{"compound": "tetragonal BeAg₂GeO₄", "space_group": "I4̄, tetragonal", "method": "r2SCAN", "lattice thermal conductivity κ_a at 300 K from r2SCAN BTE calculations [W/(m K)]": 1.94, "BTE-calculated b-direction phonon thermal conductivity κ_ph at 300 K in r2SCAN [W/(m K)]": 1.94, "r2SCAN BTE lattice thermal conductivity along c at 300 K [W/(m K)]": 1.31, "Λ_50 at 300 K (phonon BTE, r2SCAN) [nm]": 3.6, "lattice contribution to the thermal conductivity at 300 K (directional average, single isotope per element, r2SCAN + BTE) [W/(m K)]": 1.74, "proportion of heat-carrying phonon scattering due to four-phonon interactions in an r2SCAN BTE calculation at 300 K [%]": 31.9}
{"compound": "Sr2Bi2Se5", "space_group": "P-3m1", "method": "r2SCAN+rVV10", "lattice thermal conductivity κ_a at 300 K from r2SCAN BTE calculations [W/(m K)]": 2.57, "BTE-calculated b-direction phonon thermal conductivity κ_ph at 300 K in r2SCAN [W/(m K)]": 2.57, "r2SCAN BTE lattice thermal conductivity along c at 300 K [W/(m K)]": 0.75, "Λ_50 at 300 K (phonon BTE, r2SCAN) [nm]": 15.4, "lattice contribution to the thermal conductivity at 300 K (directional average, single isotope per element, r2SCAN + BTE) [W/(m K)]": 1.98, "proportion of heat-carrying phonon scattering due to four-phonon interactions in an r2SCAN BTE calculation at 300 K [%]": 8.0}
{"compound": "triclinic hafnium titanium oxide Hf₃TiO₈", "space_group": "P1̄, triclinic", "method": "r2SCAN", "lattice thermal conductivity κ_a at 300 K from r2SCAN BTE calculations [W/(m K)]": 4.42, "BTE-calculated b-direction phonon thermal conductivity κ_ph at 300 K in r2SCAN [W/(m K)]": 4.44, "r2SCAN BTE lattice thermal conductivity along c at 300 K [W/(m K)]": 4.80, "Λ_50 at 300 K (phonon BTE, r2SCAN) [nm]": 21.7, "lattice contribution to the thermal conductivity at 300 K (directional average, single isotope per element, r2SCAN + BTE) [W/(m K)]": 4.55, "proportion of heat-carrying phonon scattering due to four-phonon interactions in an r2SCAN BTE calculation at 300 K [%]": 9.5}
{"compound": "tetragonal Mg₂GeSiN₄", "space_group": "I4̄2m, tetragonal", "method": "r2SCAN", "lattice thermal conductivity κ_a at 300 K from r2SCAN BTE calculations [W/(m K)]": 85.01, "BTE-calculated b-direction phonon thermal conductivity κ_ph at 300 K in r2SCAN [W/(m K)]": 85.01, "r2SCAN BTE lattice thermal conductivity along c at 300 K [W/(m K)]": 68.28, "Λ_50 at 300 K (phonon BTE, r2SCAN) [nm]": 181.3, "lattice contribution to the thermal conductivity at 300 K (directional average, single isotope per element, r2SCAN + BTE) [W/(m K)]": 90.60, "proportion of heat-carrying phonon scattering due to four-phonon interactions in an r2SCAN BTE calculation at 300 K [%]": 1.5}